Simulation summary

formula & symmetry & functional & result \\
\hline
HgBi$_2$ & I4/mmm & r2SCAN+rVV10 & mean net atomic charge of Hg from Bader analysis -0.22 e; mean net atomic charge of Bi from Bader analysis 0.11 e \\
NaEuCoH$_6$ & F-43m & r2SCAN & mean net atomic charge of Na from Bader analysis 0.85 e; mean net atomic charge of Eu from Bader analysis 1.54 e; mean net atomic charge of Co from Bader analysis 0.36 e; mean net atomic charge of H from Bader analysis -0.46 e \\